Simulation summary

| Compound | System | Functional | Remark | Result |
|---|---|---|---|---|
| aqueous cleavage of the Sn-O bond of Sn(OH)3-OGa(OH)2(H2O) (a cluster model of an oxide of In, Ga, Zn or Sn, such as IGZO or ITO) by HF with H3O⁺ | route starting with metal binding of the new group, in 1 M pre-associated etchant with 3 extra explicit solvent waters | ωB97M-V/SMD//B3LYP-D4 | this method missed its lab check; includes the metal's uptake of water; the metal may hold too few waters; forms with a further bridge, which can be much lower, were left out | Gibbs free energy of the reactant complex relative to the separated reactants at 25 °C -111.5 kJ/mol; ΔG of TS1 for Sn-F bond formation at 25 °C with respect to the separate reactants -83.7 kJ/mol; ΔG of the first intermediate (bond unbroken, new non-aqua ligand on the metal) vs. separated reactants at 25 °C -134.1 kJ/mol; G(TS2, 2 H transfers) − G(separated reactants) at 25 °C -78.2 kJ/mol; G(INT2) − G(separated reactants) at 25 °C (bond intact, new non-aqua ligand on the metal) -85.1 kJ/mol; ΔG(separated reactants → Sn-O cleavage TS3) at 25 °C -75.5 kJ/mol |
| Ge-H bond breaking of Ge(SiH3)3-H, modeling SiGe, by water with the help of NH3 in aqueous medium | direct reaction in 1 M etchant without forming an adduct, 3 extra explicit solvent waters | LC-ωPBE-D3(BJ)/SMD//B3LYP-D4 | this method missed its lab check | Gibbs free energy of the reactant complex relative to the separated reactants at 25 °C 23.9 kJ/mol; activation free energy ΔG‡ for Ge–H scission with Ge–O bond formation and H transfer at 25 °C (referenced to infinitely separated reactants) 144.9 kJ/mol; product-complex free energy at 25 °C, referenced to the free reactants 37.0 kJ/mol |
| H2O2 cleavage of the Al-N bond in AlF2(H2O)-NHAl(OH)2(H2O), a cluster model of AlN, in aqueous solution, with the O-O bond of H2O2 left intact | 1 M etchant, 3 more waters treated explicitly, bond from the metal to the incoming group forms first | PBE0-D3(BJ)/SMD//B3LYP-D4 | this method missed its lab check; includes the metal's uptake of water; the metal may hold too few waters; forms with a further bridge, which can be much lower, were left out | Gibbs free energy of the reactant complex relative to the separated reactants at 25 °C -13.2 kJ/mol; ΔG of TS1 for Al-O bond formation at 25 °C with respect to the separate reactants 9.9 kJ/mol; free energy at 25 °C of the intermediate with the bond unbroken and a new non-aqua ligand on the metal centre, relative to the isolated reactants -6.1 kJ/mol; Gibbs free energy of TS2 (Al–N bond cleavage with H transfer) relative to the separated reactants at 25 °C 46.9 kJ/mol; product-complex free energy at 25 °C, referenced to the free reactants -43.4 kJ/mol |
| the aqueous cleavage of the Si-O bond of Si(SiH3)3-OH (a cluster model of silicon) by water | 3 further explicit waters, in pure water, associative path | LC-ωPBE-D3(BJ)/SMD//B3LYP-D4 | this method missed its lab check | Gibbs free energy of the reactant complex relative to the separated reactants at 25 °C 11.0 kJ/mol; ΔG_TS1 referenced to the separate reactants (Si–O bond making and H transfer, T = 25 °C) 103.4 kJ/mol; ΔGIM relative to the sum of the isolated reactants (adduct intermediate, T = 25 °C) 99.1 kJ/mol; relative Gibbs energy of TS2 at 25 °C (Si-O cleavage and 2 H transfers, separated reactants set to zero) 100.4 kJ/mol; product-complex free energy at 25 °C, referenced to the free reactants 11.8 kJ/mol |
| hydrolytic scission of the Si–O linkage of Si(OH)3-OSi(NH2)3, a molecular model of silicon oxynitride, facilitated by H3PO4 in aqueous medium | with 3 extra explicit water molecules and 1 M etchant, via an associative route | LC-ωPBE-D3(BJ)/SMD//B3LYP-D4 | this method missed its lab check | Gibbs free energy of the reactant complex relative to the separated reactants at 25 °C -22.7 kJ/mol; G(TS1) − ΣG(isolated reactants) at 25 °C (Si–O bond formation and 2 H transfers) 33.6 kJ/mol; relative free energy ΔG of the adduct IM1 at 25 °C (separated reactants taken as zero) 28.8 kJ/mol; G_rel of intermediate 2 (adduct, 25 °C, reference: reactants at infinite separation) 58.5 kJ/mol; product-complex free energy at 25 °C, referenced to the free reactants -11.8 kJ/mol |
| OH⁻-induced splitting of WO2(OH)-OWO2OH (WO3 model cluster) at its W–O bond under aqueous conditions | explicit solvation by 2 extra waters, 1 molar etchant, hydrolytic mechanism | ωB97M-V/SMD//B3LYP-D4 | this method missed its lab check; includes the metal's uptake of water; the metal may hold too few waters; forms with a further bridge, which can be much lower, were left out | Gibbs free energy of the reactant complex relative to the separated reactants at 25 °C -126.2 kJ/mol |
| OH⁻ attack on the Si-C bond of Si(OH)-CH2 at one corner of cage Si4(CH2)6, the remaining corners capped with H, in water (cluster model of SiC) | with 3 extra explicit water molecules and 1 M etchant, via an associative route | LC-ωPBE-D3(BJ)/SMD//B3LYP-D4 | this method missed its lab check | Gibbs free energy of the reactant complex relative to the separated reactants at 25 °C 5.1 kJ/mol; ΔG of TS1 for Si-O bond formation at 25 °C with respect to the separate reactants 98.2 kJ/mol; ΔGIM relative to the sum of the isolated reactants (adduct intermediate, T = 25 °C) 90.5 kJ/mol; Gibbs free energy of TS2 (Si–C bond cleavage with H transfer) relative to the separated reactants at 25 °C 144.1 kJ/mol; product-complex free energy at 25 °C, referenced to the free reactants -61.5 kJ/mol |
| aqueous cleavage of the Si-P bond of SiF3-PH2 (a cluster model of phosphorus-doped silicon) by F⁻ | with 3 extra explicit water molecules and 1 M etchant, via an associative route | ωB97M-V/SMD//B3LYP-D4 | this method missed its lab check | Gibbs free energy of the reactant complex relative to the separated reactants at 25 °C 36.5 kJ/mol; relative free energy ΔG of the adduct IM1 at 25 °C (separated reactants taken as zero) -24.4 kJ/mol; Gibbs free energy of TS2 (Si–O bond formation) relative to the separated reactants at 25 °C -8.1 kJ/mol; G_rel of intermediate 2 (adduct, 25 °C, reference: reactants at infinite separation) -14.3 kJ/mol; ΔG of TS3 vs. separated reactants (Si-P bond breaking, 3 H transfers, 25 °C) 34.7 kJ/mol; product-complex free energy at 25 °C, referenced to the free reactants -109.2 kJ/mol |
| H3O⁺ acid hydrolysis of the Si-H bond in SiH2(SiH3)-H in aqueous solution (Si cluster model) | direct reaction in 1 M etchant without forming an adduct, 3 extra explicit solvent waters | LC-ωPBE-D3(BJ)/SMD//B3LYP-D4 | this method missed its lab check; probably too high, as the hydronium must stay beside the bond | Gibbs free energy of the reactant complex relative to the separated reactants at 25 °C 31.3 kJ/mol; free energy change at 25 °C from the separate reactants to the transition state for Si-O bond making, Si-H bond breaking and 2 H transfers 135.1 kJ/mol |
| Si-O bond breaking by H3PO4(aq) plus H3O⁺(aq) in SiO2 modeled as a Si(OSiH3)(OH)2-OSiH3 cluster | 3 additional explicit water molecules, 1 M preassociated etchant, associative pathway | ωB97M-V/C-PCM//B3LYP-D4 | this method missed its lab check | Gibbs free energy of the reactant complex relative to the separated reactants at 25 °C 33.2 kJ/mol; ΔG of TS1 for Si-O bond formation at 25 °C with respect to the separate reactants 69.7 kJ/mol; relative free energy ΔG of the adduct IM1 at 25 °C (separated reactants taken as zero) 58.5 kJ/mol; ΔG of TS2 vs. separated reactants (H transfer, 25 °C) 80.5 kJ/mol; G_rel of intermediate 2 (adduct, 25 °C, reference: reactants at infinite separation) 75.7 kJ/mol; product-complex free energy at 25 °C, referenced to the free reactants 50.0 kJ/mol |
| aqueous cleavage of the Si-As bond of SiH2(OH)-AsH2 (a cluster model of arsenic-doped silicon) by water (helped by NH3) | with 3 extra explicit water molecules and 1 M etchant, via an associative route | ωB97M-V/SMD//B3LYP-D4 | this method missed its lab check | Gibbs free energy of the reactant complex relative to the separated reactants at 25 °C 20.0 kJ/mol; ΔG_TS1 referenced to the separate reactants (Si–O bond making and H transfer, T = 25 °C) 52.9 kJ/mol; relative free energy ΔG of the adduct IM1 at 25 °C (separated reactants taken as zero) 36.2 kJ/mol; relative free energy of TS2 at 25 °C (Si-As cleavage, separated reactants taken as zero) 37.5 kJ/mol; Gibbs free energy change at 25 °C from the separated reactants to the second intermediate, with the bond broken and a new group bonded to the central atom 5.9 kJ/mol; ΔG(separated reactants → H-transfer TS3) at 25 °C 22.1 kJ/mol |
| aqueous cleavage of the Ge-Si bond of Ge(OH)2-Si on an edge of a ten-atom cage cut from silicon and capped with H, as on a (100) face, with Si elsewhere (a cluster model of SiGe) by HF2⁻ | with 3 extra explicit water molecules and 1 M etchant, via an associative route | LC-ωPBE-D3(BJ)/SMD//B3LYP-D4 | this method missed its lab check | Gibbs free energy of the reactant complex relative to the separated reactants at 25 °C 19.8 kJ/mol; ΔG of TS1 for Ge-F bond formation at 25 °C with respect to the separate reactants 51.7 kJ/mol; relative free energy ΔG of the adduct IM1 at 25 °C (separated reactants taken as zero) 41.0 kJ/mol; relative free energy of TS2 at 25 °C (Ge-Si cleavage, separated reactants taken as zero) 128.9 kJ/mol; Gibbs free energy change at 25 °C from the separated reactants to the second intermediate, with the bond broken and a new group bonded to the central atom 121.5 kJ/mol; ΔG(TS3, 3 H transfers) vs. separated reactants at 25 °C 136.8 kJ/mol |
| reaction Si(OH)F2-OH + F⁻ (Si–O cleavage, aq) | with 3 extra explicit water molecules and 1 M etchant, via an associative route | PBE0-D3(BJ)/SMD//B3LYP-D4 | this method missed its lab check | Gibbs free energy of the reactant complex relative to the separated reactants at 25 °C -1.6 kJ/mol; G_rel of intermediate 2 (adduct, 25 °C, reference: reactants at infinite separation) 63.7 kJ/mol; product-complex free energy at 25 °C, referenced to the free reactants 14.9 kJ/mol |
| aqueous oxidation of the Si-Si bond of SiH-Si at a corner of a ten-atom cage cut from silicon and capped with H, as on a (111) face (a cluster model of silicon) by peracetic acid with HF | 3 additional explicit water molecules, 1 M preassociated etchant, stepwise oxidation | LC-ωPBE-D3(BJ)/SMD//B3LYP-D4 | this method missed its lab check | Gibbs free energy of the reactant complex relative to the separated reactants at 25 °C 17.1 kJ/mol; ΔGIM relative to the sum of the isolated reactants (adduct intermediate, T = 25 °C) 115.4 kJ/mol; ΔG(25 °C) for separated reactants → TS2 (Si–Si and O–O cleavage with Si–O formation and H transfer) 134.1 kJ/mol; product-complex free energy at 25 °C, referenced to the free reactants -439.4 kJ/mol |
| Si–Si bond cleavage in the silicon cluster model Si(SiH3)2F-SiH3 by HF2⁻ in the presence of NH4⁺ in aqueous solution | 3 additional explicit water molecules, 1 M preassociated etchant, associative pathway | r2SCAN-D4/SMD//B3LYP-D4 | this method missed its lab check | Gibbs free energy of the reactant complex relative to the separated reactants at 25 °C 13.6 kJ/mol; ΔGIM relative to the sum of the isolated reactants (adduct intermediate, T = 25 °C) 18.4 kJ/mol; Gibbs free energy of TS2 (Si–Si cleavage with 2 H transfers) relative to the separated reactants at 25 °C 82.2 kJ/mol; product-complex free energy at 25 °C, referenced to the free reactants -78.2 kJ/mol |
| HF2⁻-induced splitting of WO2(OH)-OWO2OH (WO3 model cluster) at its W–O bond under aqueous conditions | 1 M etchant, 6 more waters treated explicitly, bond from the metal to the incoming group forms first | ωB97M-V/SMD//B3LYP-D4 | this method missed its lab check; includes the metal's uptake of water; the metal may hold too few waters; forms with a further bridge, which can be much lower, were left out | Gibbs free energy of the reactant complex relative to the separated reactants at 25 °C -74.3 kJ/mol; ΔG_TS1 referenced to the separate reactants (W–F bond making and H transfer, T = 25 °C) -53.5 kJ/mol; ΔG of the first intermediate (bond unbroken, new non-aqua ligand on the metal) vs. separated reactants at 25 °C -87.0 kJ/mol; ΔG(TS2, W–F formation + H transfer) vs. separated reactants at 25 °C -63.2 kJ/mol; G(INT2) − G(separated reactants) at 25 °C (bond intact, new non-aqua ligand on the metal) -105.8 kJ/mol; ΔG(separated reactants → W-O cleavage TS3) at 25 °C -56.7 kJ/mol |
| oxidation of the Si-Si bond in the SiH3-SiH3 cluster (a model for silicon) by Cl2 in aqueous medium | +3 explicit H2O, 1 M etchant, 1-step oxidation | r2SCAN-D4/SMD//B3LYP-D4 | this method missed its lab check | Gibbs free energy of the reactant complex relative to the separated reactants at 25 °C 29.7 kJ/mol; Gibbs energy of the transition state relative to the separated reactants (Si-O forms, Si-Cl forms, Si-Si breaks, Cl-Cl breaks and 2 H transfers, 25 °C) 77.8 kJ/mol; product-complex free energy at 25 °C, referenced to the free reactants -349.0 kJ/mol |
| the aqueous cleavage of the B-O bond of BF2-OSi(OH)3 (a cluster model of borosilicate glass) by water (helped by NH3) | 3 further explicit waters, etchant at 1 mol/L, associative path | PBE0-D3(BJ)/SMD//B3LYP-D4 | this method missed its lab check | Gibbs free energy of the reactant complex relative to the separated reactants at 25 °C 3.2 kJ/mol; relative free energy ΔG of the adduct IM1 at 25 °C (separated reactants taken as zero) -78.9 kJ/mol; ΔG of TS2 vs. separated reactants (H transfer, 25 °C) -19.2 kJ/mol; G_rel of intermediate 2 (adduct, 25 °C, reference: reactants at infinite separation) -17.6 kJ/mol; product-complex free energy at 25 °C, referenced to the free reactants -72.7 kJ/mol |
| the aqueous cleavage of the Si-Si bond of Si(SiH3)(OH)2-SiH3 (a cluster model of silicon) by water | 1 further explicit water, in pure water, associative path | ωB97M-V/C-PCM//B3LYP-D4 | this method missed its lab check | Gibbs free energy of the reactant complex relative to the separated reactants at 25 °C 11.6 kJ/mol; G(TS1) − ΣG(isolated reactants) at 25 °C (Si–O bond formation and 2 H transfers) 111.6 kJ/mol; ΔGIM relative to the sum of the isolated reactants (adduct intermediate, T = 25 °C) 102.7 kJ/mol; G_TS2 − ΣG(isolated reactants) at 25 °C (cleavage of the Si–Si bond and transfer of H) 115.9 kJ/mol; product-complex free energy at 25 °C, referenced to the free reactants -96.5 kJ/mol |
| cleavage of the Si–Si bond in the Si cluster model SiH(SiH3)2-SiH3 by aqueous OH⁻ | A-type (associative) path, +1 explicit H2O, 1 M etchant | LC-ωPBE-D3(BJ)/SMD//B3LYP-D4 | this method missed its lab check; with so few waters the separated reactants lie too high, so the etchant seems too reactive | Gibbs free energy of the reactant complex relative to the separated reactants at 25 °C 29.1 kJ/mol; ΔG of TS1 for Si-O bond formation at 25 °C with respect to the separate reactants 40.9 kJ/mol; relative free energy ΔG of the adduct IM1 at 25 °C (separated reactants taken as zero) 22.7 kJ/mol; ΔG‡ of TS2 (Si–Si scission, 25 °C) measured from the separated reactants 40.3 kJ/mol; Gibbs free energy change at 25 °C from the separated reactants to the second intermediate, with the bond broken and a new group bonded to the central atom 35.5 kJ/mol; ΔG(separated reactants → H-transfer TS3) at 25 °C 35.5 kJ/mol |
| the aqueous oxidation of the Si-H bond of Si(SiH3)3-H (a cluster model of silicon) by H2O2 | 6 further explicit waters, etchant at 1 mol/L, one-step oxidation | ωB97M-V/SMD//B3LYP-D4 | this method missed its lab check | Gibbs free energy of the reactant complex relative to the separated reactants at 25 °C 30.0 kJ/mol; ΔG‡ relative to separated reactants (Si-O and H-O forming, Si-H and O-O breaking, 25 °C) 147.1 kJ/mol; product-complex free energy at 25 °C, referenced to the free reactants -373.5 kJ/mol |
| OH⁻-induced splitting of Hf(OH)F2-OHf(OH)3 (HfO2 model cluster) at its Hf–O bond under aqueous conditions | explicit solvation by 3 extra waters, 1 molar etchant, hydrolytic mechanism | PBE0-D3(BJ)/SMD//B3LYP-D4 | this method missed its lab check; includes the metal's uptake of water; the metal may hold too few waters; forms with a further bridge, which can be much lower, were left out | Gibbs free energy of the reactant complex relative to the separated reactants at 25 °C -141.6 kJ/mol; ΔG(separated reactants → TS) at 25 °C for Hf–O rupture -83.0 kJ/mol; product-complex free energy at 25 °C, referenced to the free reactants -99.2 kJ/mol |
| H2O2-mediated Al–O bond scission in the Al2O3 model cluster AlCl2(H2O)-OAl(OH)2(H2O) in water without cleavage of the etchant's O–O bond | 1 M etchant, 3 more waters treated explicitly, bond from the metal to the incoming group forms first | r2SCAN-D4/SMD//B3LYP-D4 | this method missed its lab check; includes the metal's uptake of water; the metal may hold too few waters; forms with a further bridge, which can be much lower, were left out | Gibbs free energy of the reactant complex relative to the separated reactants at 25 °C -36.4 kJ/mol; ΔG_TS1 referenced to the separate reactants (Al–O bond making and H transfer, T = 25 °C) 3.4 kJ/mol; free energy at 25 °C of the intermediate with the bond unbroken and a new non-aqua ligand on the metal centre, relative to the isolated reactants -33.3 kJ/mol; relative free energy of TS2 at 25 °C (Al-O cleavage, separated reactants taken as zero) 14.5 kJ/mol; product-complex free energy at 25 °C, referenced to the free reactants -13.2 kJ/mol |
| the aqueous cleavage of the Si-O bond of Si(C(CH3)3)(OH)2-OSiH3 (a cluster model of a low-k film or a silane's monolayer) by water (helped by H3PO4) | 3 further explicit waters, etchant at 1 mol/L, associative path | ωB97M-V/C-PCM//B3LYP-D4 | this method missed its lab check | Gibbs free energy of the reactant complex relative to the separated reactants at 25 °C 8.7 kJ/mol; ΔGIM relative to the sum of the isolated reactants (adduct intermediate, T = 25 °C) 128.8 kJ/mol; product-complex free energy at 25 °C, referenced to the free reactants 37.4 kJ/mol |